Mo2O5 (I-4)
functional: HSE
density: 4.96 g/cm³
energy above competing phases: 44 meV/atom